DFT results

Al4TeSeS2 (P3m1) was studied in HSEsol, where its computed smallest direct gap equals 1.885 eV.
Within GW (G0W0 from PBEsol), Mo4S5Se3 (Pm) (Pm ordering, 35% unlike pairs) (remark: doubtful: the step to a band edge, which was taken from another method's bands, may not hold here) is found to have a computed smallest direct gap of 1.500 eV.
Within GLLB-SC, the cesium hafnium sulfide Cs2HfS3 (P21/m) (uniaxial strain ε = -1.5% along [001]) is found to have a computed smallest direct gap of 3.060 eV.
Within LDA+SOC, the lanthanum scandium telluride LaScTe3 (P3m1) (constrained to the LaAlTe3 lattice) is found to have a computed smallest direct gap of 0.783 eV.
rhombohedral Al4C3 (R-3m) (biaxial ε∥ = -0.8%, (0001) plane) was studied in HSE06@PBE, where its computed smallest direct gap equals 3.016 eV.
Cd2ZnTe3 (Cmc21) (+2% biaxial strain in the (010) plane) was studied in DFT (PBE), where its computed smallest direct gap equals 0.603 eV.
Within DFT (PBEsol), Ca2TiSiO6 (P4/mmm) (+1% strain along [110], no Poisson relaxation) is found to have a computed smallest direct gap of 2.388 eV.
the tin oxide SnO2 (P6222) (pressure: 6 GPa) was studied in DFT (PBEsol), where its computed smallest direct gap equals 1.743 eV. As measured, SnO2 (P42/mnm) has a band gap of 3.5 eV (n-type electrode).
Within DFT (LDA), the scandium aluminum oxide ScAlO3 (R3) is found to have a computed smallest direct gap of 4.394 eV.
A 2D sheet of lead chloride PbCl2 was studied in RPBE, where its computed smallest direct gap equals 3.744 eV.
In2S2Se (Cc) (biaxial ε∥ = -3%, (001) plane) was studied in RPBE, where its computed smallest direct gap equals 0.466 eV.
Ge2SbVO6 (Amm2) was studied in AM05, where its computed smallest direct gap equals 1.663 eV.
Within SCAN, the potassium thallium bismuth chloride K2TlBiCl6 (Fm-3m) is found to have a computed smallest direct gap of 2.061 eV.
PbTiO3 (Amm2) (+1.5% biaxial strain in the (001) plane) was studied in HSEsol, where its computed smallest direct gap equals 3.591 eV.
the potassium lanthanum zirconium oxide KLaZr2O6 (I-42m) (biaxial ε∥ = -0.8%, (001) plane) was studied in DFT (PBE), where its computed smallest direct gap equals 3.735 eV.
Within HSEsol, PbZn5STe5 (P3m1) is found to have a computed smallest direct gap of 1.230 eV.